Calculated properties

formula	space group	case	theory	result
GdHg3	P6_3/mmc	(30-31) surface	DFT (PBEsol)	specific surface energy 0.80 J m⁻²
TiZn2 Laves phase	-	-	DFT (PBEsol)	enthalpy of formation -0.22 eV per atom
Ca13Al14	C2/m	-	r²SCAN+rVV10	mass density 2.16 g/cm^3; energy above the convex hull of competing phases 3 meV per atom; cohesive energy 3.31 eV per atom; density of states at the Fermi level 0.50 per eV per atom
AgInI4	P2/c	(11-1) surface	r²SCAN+rVV10	ionization potential (IP) 6.15 eV